Computed values

DFT-LDA gives Mo3 Ta1 (P4/nmm, no. 129) a density of states N(E) averaged over approximately EF ± 0.2 eV of 0.454 states/eV per atom. PBEsol+DMFT gives Fe2Co (I4/mmm) (at 16 GPa) a maximum long-time d-shell magnetic moment in the paramagnetic phase of 1.867 μB and a maximum equal-time d-shell moment of 2.382 μB. r2SCAN+rVV10 predicts that Mo1 O6 Ta1 V2 (R3, no. 146) (pressure: 7.5 GPa) (remark: doubtful) has a largest atomic spin magnetic moment of 1.995 μB. r2SCAN+rVV10 predicts that Hf3 Pt1 S3 Se5 (P3m1, no. 156) (-1% (0001) biaxial strain) has a computed bandgap energy of 0.25 eV. r2SCAN meta-GGA gives Al2 B3 N4 P1 (Imm2, no. 44) a G_Hill of 185.9 GPa, a VRH Young's modulus of 444.4 GPa, a Poisson's ratio (Voigt–Reuss–Hill average) of 0.195, an empirical-model Hv of 28.07 GPa and a polycrystalline P-wave velocity of 12.23 km/s. r2SCAN+rVV10 gives Hf1 Mo1 Se2 Te2 (P3m1, no. 156) a minimum optical phonon frequency ω_min at the Γ point (imaginary modes negative) of 23.37 cm⁻¹. optB88-vdW predicts that Pd2In3 (P-3m1) (-1.2% uniaxial strain along [0001]) has a V/N of 20.6 Å^3/atom. DFT (PBEsol) gives full-Heusler FeCo2Sn a minimum optical phonon frequency ω_min at the Γ point (imaginary modes negative) of 177.8 cm⁻¹. r2SCAN meta-GGA predicts that ordered CdSe0.2Te0.8 (R-3m, no. 166) has a density of states N(E) averaged over approximately EF ± 0.2 eV of 0.327 states/eV per atom. SevenNet-0 (machine-learned potential) gives Al2 Bi1 Ga2 P3 (P3m1, no. 156) a V/N of 23.1 Å^3/atom. DFT (PBEsol) predicts that As1 Bi1 Ga3 P1 (Imm2, no. 44) has a compression modulus of 61 GPa. PET-OMAD-S (machine-learned potential) gives Li2 Sb1 Se3 Te1 Y1 (Pm, no. 6) a compression modulus of 39 GPa. r2SCAN+D3(BJ)-ATM gives Se4 Te3 Y4 (C2/m, no. 12) (remark: doubtful) a harmonic mean of the directional hole effective masses of 0.611 m_0. HSE06 hybrid DFT predicts that Al9 Co2 Sr1 (P6/mmm, no. 191) has an E_form of -0.37 eV/atom. DFT (PBEsol) predicts that B3 In1 N4 (Pm, no. 6) has a G_Hill of 109.5 GPa, a VRH Young's modulus of 280.9 GPa, a Poisson's ratio (Voigt–Reuss–Hill average) of 0.283, a polycrystalline P-wave velocity of 8.618 km/s, an aggregate shear-wave velocity VS of 4.738 km/s and a θD from the mean sound velocity of 765.8 K. optPBE-vdW predicts that RbNaOsO4 (I-4) has a V/N of 21.4 Å^3/atom.